pair of neutral N and S atoms in vacuum, ΔE = E_pair − ΣE_atom, lowest electronic state identified by scalar-relativistic r2SCAN (remark: not checked against measurements) -> interaction energy ΔE_int at 0.35 Å 785.9 eV, interaction energy ΔE_int at 0.4 Å 557.9 eV, interaction energy ΔE_int at 0.45 Å 408.6 eV, interaction energy ΔE_int at 0.5 Å 308.3 eV, interaction energy ΔE_int at 0.6 Å 188.9 eV, interaction energy ΔE_int at 0.7 Å 117.7 eV